Computed values

Os(Al) in corundum (aluminum(III) oxide) (charge +3, spin 1, about C1 symmetry, nucleus: Os with 6 O at 1.83 to 1.96 Å, part of the defect and with the most spin) was studied in PBEsol on HSE06 geometries (remark: transition-metal guests' couplings missed their lab check; much of the isotropic part may be the PAW potential's error; the PAW potential made test molecules' isotropic parts too large; the orbital term is left out, and may be large; the isotropic part lacks core polarization), where its ¹⁸⁹Os isotropic hyperfine coupling constant equals -212 MHz. Within r2SCAN with HSE06 band edges, Ru(Zn) in B4 zinc monoxide (remark: less sure for a partly filled d or f shell; the host's gap may be too narrow) is found to have a (2+/+) CTL above the VBM of 1.84 eV and a (2+/+) CTL below the CBM of 0.71 eV. A hydroxyl's O at interstitial H (charge -1; with two electrons trapped on metals) in a-InGaZnO (In:Ga:Zn = 3:2:1) was studied in HSE06 on r2SCAN geometries (remark: such values missed their lab check; a learned potential made the glass; most sites may ionize in a larger cell; some sites aren't minima in HSE06; some sites include a lasting rearrangement of the glass; most sites are probably less stable than at charge +1), where its mean absolute nuclear quadrupole coupling constant C_Q of oxygen-17 across 32 sites equals 5.54 MHz, its minimum magnitude of the ¹⁷O quadrupolar coupling constant C_Q over 32 sites equals 3.30 MHz, its largest absolute ¹⁷O quadrupole coupling constant C_Q among 32 sites equals 7.15 MHz, its standard deviation (1σ) of the magnitude of the ¹⁷O quadrupolar coupling constant C_Q over 32 sites equals 0.99 MHz, its mean magnitude of the ¹⁷O quadrupolar coupling constant C_Q over the 9 sites coordinated by 2 In and 1 Ga equals 5.34 MHz and its mean magnitude of the ¹⁷O quadrupolar coupling constant C_Q over the 3 sites coordinated by 2 In and 1 Zn equals 5.65 MHz. Within DFT-r2SCAN, H_i in a-In-Hf-O (In:Hf = 5:1) (charge -1, as a hydroxyl whose O is bonded to In at 2.15 Å, In at 2.27 Å, with the next O 2.26 Å from H) (remark: a learned potential made the glass; this method's wavenumbers just missed their lab check) is found to have a harmonic O–H bond-stretching wavenumber of 3730 1/cm, a length of the O–H bond of 0.966 Å and a QTAIM charge of H of 0.56 e. Within LAK on r2SCAN geometries, InP (F-43m) with Ca on 3.12% of the In sites (6.1×10²⁰ cm⁻³) (periodic array of neutral dopants, at the undoped r2SCAN+rVV10 lattice, no spin-orbit coupling) (remark: not checked against measurements) is found to have a host-core-aligned shift of the valence band maximum (VBM) with doping of 0.029 eV, a VBM spectral weight of 96 %, a Ca character of the VBM of 1.7 %, a doping-induced conduction band edge shift (aligned at the host cores) of 0.077 eV, a retained spectral weight at the conduction band minimum (CBM) of 94 % and a CBM weight on Ca of 0.1 %. Interstitial Ta in diamond-cubic Ge in Fd-3m was studied in r2SCAN with HSE06 band edges (remark: an unsure finite-size correction; a lower state may be missing; unreliable, as a larger cell changes the relaxation energy greatly; this method missed its lab check on levels), where its relaxation energy E_rel (hole capture, initial charge 0) equals 0.20 eV. the reaction Al(Cp)* → Al* + (Cp)* on Al/Ru-terminated RuAl(110) was studied in harmonic transition-state theory on r2SCAN+rVV10//rev-vdW-DF2 (remark: the same calculation in rev-vdW-DF2 missed its lab check on barriers; an adsorbate's ring lies on the surface, and has nearly left its metal; the slab's lower magnetic state isn't used), where its log10 k_fwd (s⁻¹) at 200 °C equals 10.4, its log10 k_fwd (s⁻¹) at 300 °C equals 11.0 and its log10 k_fwd (s⁻¹) at 400 °C equals 11.5. Within LC-ωPBE-D3(BJ)/SMD//B3LYP-D4 with no outer waters, the aqueous equilibrium [Ce(H2O)8]³⁺ + C3H5O3⁻ ⇌ [Ce(C3H5O3)(H2O)7]²⁺ + H2O (ligand, in any protonation state: L-lactate) (remark: the same calculation in ωB97M-V/SMD missed its lab check; the method's mean absolute error on like measurements is 10.4 log units) is found to have a base-10 logarithm of the binding constant K at 25 °C of 6.3. Within HSE06 on r2SCAN geometries, ZnO (space group P63mc) doped with 1.2×10²¹ cm⁻³ As (2.78% of the Zn sublattice) (periodic array of neutral dopants, at the undoped r2SCAN lattice, site symmetry m, no spin-orbit coupling) (remark: not checked against measurements; another form is close in energy, and other methods may prefer it) is found to have a valence band edge shift due to doping (lowest split component) of -0.032 eV, a spectral weight of the lowest VBM-derived level of 41 %, an energy of the second-lowest VBM-derived level in the doped crystal relative to the undoped VBM of 0.028 eV and a spectral weight (SW) of the second lowest of the levels split from the top of the valence band of 38 %. A Ga atom (bonded to 4 O; 1.79 Å from the defect) at an O vacancy (charge +2; the missing O was bonded to 1 In and 3 Ga; nearest metals Ga at 1.8 Å, Ga at 2.3 Å, In at 2.8 Å, Ga at 3.2 Å and Ga at 3.5 Å) in amorphous InGaO_x (In/Ga = 1/2) was studied in HSE06 on r2SCAN geometries (remark: such values missed their lab check; a learned potential made the glass), where its ⁷¹Ga QCC (C_Q) equals 17.6 MHz. An O atom (bonded to 4 In; 3.64 Å from the defect) at an O vacancy (charge +2; the missing O was bonded to 3 In; nearest metals In at 2.3 Å, In at 2.4 Å, In at 3.3 Å, In at 3.4 Å and In at 4.0 Å) in am-In2O3 was studied in HSE06 on r2SCAN geometries (remark: such values missed their lab check; a learned potential made the glass; includes a lasting rearrangement of the glass), where its ¹⁷O C_Q equals -2.12 MHz. Within PBE0-D3(BJ)//ωB97X-D3(BJ), the gas-phase silylation reaction SiH3N(CH3)2 + Si2Cl6 → SiH3SiCl3 + SiCl3N(CH3)2 (remark: not checked against measurements) is found to have an enthalpy of activation at 298 K (singlet pathway, from separated reactants) of 107.1 kJ/mol.